## Ca2Mg3Ga (R-3m), Si substituting for Ga, 25% Si
rev-vdW-DF2 results
density of states within about 0.4 eV of the Fermi level: 0.629 states/eV per atom

## Au6 Mg1 Zn5 (C2/m, No. 12), neutral Zn vacancy (site 3 of 3), periodic cell with 24 atoms
r²SCAN+D3(BJ) results
remark: doubtful
density of states within about 0.4 eV of the Fermi level: 0.233 states/eV per atom

## Co1 Sn1 Y1 (Pnma, No. 62), Pt at the Co position, 1-in-8 replacement
DFT (PBEsol) results
remark: doubtful
density of states within about 0.4 eV of the Fermi level: 0.764 states/eV per atom
spin polarisation near the Fermi level: 0.94 %
net spin moment of the cell: 0.396 μB
largest spin moment on one atom: 0.635 μB

## Co2 Mn1 (Fd-3m, No. 227)
DFT (PBEsol) results
density of states within about 0.4 eV of the Fermi level: 1.100 states/eV per atom
spin polarisation near the Fermi level: -38.50 %
largest spin moment on one atom: 3.386 μB